crystal & space group & functional & logarithmic derivative of the magnetic moment with respect to volume & bulk modulus [GPa] \\
\hline
TaNi2Ru & P4/mmm & r²SCAN & 5.49 & 253 \\